1. Cs2CaZn2O4 (space group No. 12): r²SCAN electron density of states mass 0.38 m_e, effective density of conduction states at 300 K 5.8e+18 per cm³, distance to the next conduction band 1.65 eV, hole mass 3.2 m_e, hole density of states mass 4.2 m_e, effective density of valence states at 300 K 2.1e+20 per cm³
2. La2Pt3AgGe4 (space group No. 115): r²SCAN plasma frequency 4.67 eV, rms Fermi velocity 6.19 ×10⁵ m/s, resistivity times mean free path 14.3 ×10⁻¹⁶ Ω m², lowest plasma frequency 3.41 eV, highest plasma frequency 5.19 eV, resistivity times mean free path along best axis 11.8 ×10⁻¹⁶ Ω m²